Computed values

RuCoCuAl (space group F-43m), Ni substituting for Ru, 1 in 8 | PBEsol | N(E) within ~0.4 eV of EF 1.092 states/eV per atom | spin polarization around the Fermi energy -35.69 % | highest spin moment of any atom 1.153 μB
Nb5S2 (space group P-1), neutral S-on-Nb antisite (13-fold site), 28-atom cell | PBEsol | N(E) within ~0.4 eV of EF 0.695 states/eV per atom
tetragonal TiGeSe4 (space group I41/a) | WC | N(E) within ~0.4 eV of EF 0.379 states/eV per atom
tetragonal MgTiZn (space group P4/nmm) | HSE12s | N(E) within ~0.4 eV of EF 0.519 states/eV per atom
tetragonal ScHf4In5 (space group P4/mmm), Hf_Sc[0] defect, 40-atom cell | MS-B86bl | N(E) within ~0.4 eV of EF 0.676 states/eV per atom
A15 Ta3Au (space group Pm-3n) | AM05 (remark: doubtful: the average over energy may be far from the value at the Fermi level itself, and can even change the other way) | N(E) within ~0.4 eV of EF 1.121 states/eV per atom
RuIr6Ga (space group P4/mmm), Hg substituting for Ga, 1 in 4 | HSE12s | N(E) within ~0.4 eV of EF 0.491 states/eV per atom
Sc4CN (space group P2/m), neutral C vacancy, 24-atom cell | HISS | N(E) within ~0.4 eV of EF 0.596 states/eV per atom
tetragonal CaYPd5Si2 (space group P4/mmm) | r2SCAN+rVV10 | N(E) within ~0.4 eV of EF 0.441 states/eV per atom
Y2Cu3InGa4 (space group P-4m2), neutral Cu interstitial, 30-atom cell | PBEsol | N(E) within ~0.4 eV of EF 0.337 states/eV per atom
Y6As3TeS2 (space group C2/m), neutral S vacancy, 36-atom cell | r2SCAN+SOC | N(E) within ~0.4 eV of EF 0.341 states/eV per atom
tetragonal ZrTi2Al5 (space group I4/mmm), Si_Al defect (next to 8 Al and 4 Zr), 1 in 25 | HISS | N(E) within ~0.4 eV of EF 0.333 states/eV per atom
monoclinic Ag5Al7 (space group Pm), Au_Ag defect (site 1 of 4), 1 in 10 | r2SCAN+rVV10+SOC (remark: doubtful) | N(E) within ~0.4 eV of EF 0.253 states/eV per atom
monoclinic TiSi2 (space group C2/c), Nb_Ti defect, 1 in 10 | HSE06 | N(E) within ~0.4 eV of EF 0.230 states/eV per atom
Pd2Au5Ag (space group Pbam), Cd substituting for Ag, 1 in 4 | r2SCAN-L | N(E) within ~0.4 eV of EF 0.313 states/eV per atom
rhombohedral V2Ti2MoC5 (space group R3m), v_C[0] defect (site 2 of 5), 40-atom cell | PBEsol (remark: doubtful: the cells may differ in a second way, such as a distortion that only some of them made, so their differences needn't come from the stated change) | N(E) within ~0.4 eV of EF 0.401 states/eV per atom
orthorhombic La2Rh3PtP4 (space group C222), Fe_Rh defect (4-fold site), 1 in 9 | r2SCAN | N(E) within ~0.4 eV of EF 0.414 states/eV per atom | spin polarization around the Fermi energy -3.33 % | total spin magnetic moment of the cell 3.42 μB | highest spin moment of any atom 2.465 μB
tetragonal TiIrAl5 (space group P4/mmm) | LDA | N(E) within ~0.4 eV of EF 0.446 states/eV per atom
RuCu3Al8 (space group Pm-3m), neutral Al-on-Cu antisite, 24-atom cell | BEEF-vdW | N(E) within ~0.4 eV of EF 0.390 states/eV per atom
orthorhombic Ti3AlB4 (space group Pmmm), V_B[0] defect (8-fold site), 32-atom cell | HSE06 | N(E) within ~0.4 eV of EF 0.281 states/eV per atom
BaPd5 (space group P6/mmm), Cd substituting for Pd (6-fold site), 1 in 30 | r2SCAN | N(E) within ~0.4 eV of EF 0.791 states/eV per atom
orthorhombic IrNiCu2Al4 (space group Cmm2), Ir_Ni[0] defect, 32-atom cell | PBEsol | N(E) within ~0.4 eV of EF 0.243 states/eV per atom
6R-TaSe2, Ba_Ta defect (site 2 of 2), 1 in 8 | LDA | N(E) within ~0.4 eV of EF 0.529 states/eV per atom
WTi7Si5Ge3 (space group Pm), neutral Ti vacancy (site 6 of 7), 32-atom cell | HSE06 | N(E) within ~0.4 eV of EF 0.429 states/eV per atom
hexagonal SrPdP (space group P-6m2), H_i[0] defect, 24-atom cell | LDA (remark: doubtful) | N(E) within ~0.4 eV of EF 0.401 states/eV per atom
Rh3BSn (space group I4/mcm), Ga substituting for Sn, 1 in 6 | HSE12s | N(E) within ~0.4 eV of EF 0.352 states/eV per atom
hexagonal La5Sn3Cl (space group P63/mcm), C_Cl defect, 1 in 4 | BLYP | N(E) within ~0.4 eV of EF 0.784 states/eV per atom
orthorhombic TaNbMo2S8 (space group Pmm2), Fe_Nb defect, 1 in 4 | LDA | N(E) within ~0.4 eV of EF 0.256 states/eV per atom
tetragonal HfTiCu3 (space group P4/nmm), Zr_Hf defect, 1 in 8 | PBEsol | N(E) within ~0.4 eV of EF 0.511 states/eV per atom
tetragonal Rh2CuSi (space group P4/mmm) | SG4 | N(E) within ~0.4 eV of EF 0.493 states/eV per atom
CsCl-type RhIn (space group Pm-3m) | OFR2 | N(E) within ~0.4 eV of EF 0.508 states/eV per atom
tetragonal Ni2AuSn (space group I4/mmm), As_Sn defect, 1 in 8 | SG4 | N(E) within ~0.4 eV of EF 0.595 states/eV per atom